{"formula": "reaction of adsorbed Al(CH3)2Cl with adsorbed Ti(CH3)Cl3 to give adsorbed Al(CH3)2Cl2 and adsorbed Ti(CH3)Cl2 on Al-terminated γ-TiAl(110)", "xc": "harmonic transition-state theory on RPBE//rev-vdW-DF2", "remark": "the saddle is only one stage's, and another may be higher; DFT didn't follow the whole path", "base-10 logarithm of the per-site forward rate constant in s⁻¹ at 200 °C and unit coverages": 6.6, "base-10 logarithm of the per-site forward rate constant in s⁻¹ at 300 °C and unit coverages": 7.9, "base-10 logarithm of the per-site forward rate constant in s⁻¹ at 400 °C and unit coverages": 8.8}
{"formula": "AgMo6S8 Chevrel phase", "case": "r2SCAN-relaxed structure", "xc": "PBEsol + Boltzmann transport with a constant mean free path", "remark": "the same calculation in r2SCAN missed its lab check", "low-field ordinary Hall constant at 295 K for a field applied along the a direction (positive if hole-like) [×10⁻¹⁰ m³/C]": 0.302, "low-field ordinary Hall coeff. (295 K, B ∥ c, n-type negative) [×10⁻¹⁰ m³/C]": -0.519, "direction-averaged ordinary low-field Hall coefficient RH at 295 K (negative for electrons) [×10⁻¹⁰ m³/C]": 0.028}
{"formula": "gas-phase dissociative electron attachment e⁻ + iPr-fmd → (CH3)2CHNCHNC(CH3)2⁻ + H", "case": "parent molecule: the neutral radical of the N,N'-diisopropylformamidinato ligand", "xc": "r2SCAN-D4//ωB97X-D3(BJ)", "remark": "not checked against measurements", "0 K thermochemical threshold energy [eV]": 1.41}
{"formula": "hydrogen interstitial (H_i) in amorphous In-Zn oxide with In:Zn = 1:5", "case": "average over samples", "xc": "HSE06 (relaxed in HSE06)", "remark": "a learned potential made the glass; not checked against measurements; the RPA puts such levels lower in energy; some of its traps are shallow in r2SCAN, and may ionise in a larger cell", "+1/-1 transition level depth below the conduction band edge, from the global-minimum site of each charge state [eV]": -0.75}